Simulation summary

## 4H-SiC [P63mc], P on C's site next to a vacancy of C, in its lowest form at each charge
hybrid DFT (HSE06) results
remark: not checked against measurements
change in formation energy at a hydrostatic volume change of -1.5% (charge +2, Fermi level at the valence band top): 212 meV
change in formation energy at a hydrostatic volume change of +1.5% (charge +2, Fermi level at the valence band top): -217 meV
change in formation energy at -2% biaxial strain in the (001) plane (charge +2, Fermi level at the valence band top): 522 meV
change in formation energy at +2% biaxial strain in the (001) plane (charge +2, Fermi level at the valence band top): -293 meV
change in formation energy at -1% strain under uniaxial stress along [100] in the most favourable orientation (charge +2, Fermi level at the valence band top): 116 meV
change in formation energy at +1% strain under uniaxial stress along [100] in the most favourable orientation (charge +2, Fermi level at the valence band top): -85 meV

## gas-phase electron–SnBrI collision process yielding the SnI⁺ fragment ion, a neutral Br atom and 2 free electrons
CCSD(T)//ωB97X-D3(BJ) results
remark: not checked against measurements
thermochemical threshold energy at 0 K: 10.21 eV

## interstitial O₂ in an amorphous In–Ga–Zn oxide with atomic ratio In:Ga:Zn = 3:1:1, at a site beside a void where it rests at charge 0 as a triplet O2 molecule, with O bonded to no metal, and O bonded to no metal
DD-PBE0 results
remark: a learned potential made the glass; not checked against measurements, and a related check on crystals missed; one site in one model
effective correlation energy U: 0.54 eV

## gas-phase reaction BiH2(NEtMe) → BiH2(NHMe) + C2H4
r2SCAN-D4//PBE0-D3(BJ) results
remark: not checked against measurements
activation enthalpy at 298 K (one step): 225.3 kJ/mol